Calculated properties

At the DFT (PBEsol) level, Mg₂CrMoO₈ [Amm2] (under uniaxial strain of -2.25% in the [100] direction) shows a distance from oxygen to the furthest atom in its first coordination sphere of 1.794 angstrom and a mean ε_trans of 0.408 %.

At the DFT (PBEsol) level, ZrWO₅ [Pm] ((100)-plane biaxial strain: -1.5%) shows a distance from oxygen to the furthest atom in its first coordination sphere of 2.169 angstrom and a strain along the (100) plane normal of 0.791 %.

At the DFT (LDA) level, Hf₃ZrO₈ [C2/m] ((001)-plane biaxial strain: -3%) shows a distance from oxygen to the furthest atom in its first coordination sphere of 2.071 angstrom and a strain along the (001) plane normal of 3.805 %.

According to DFT (PBEsol), GeSiO₄ [Cmmm] has a distance from oxygen to the furthest atom in its first coordination sphere of 1.925 angstrom.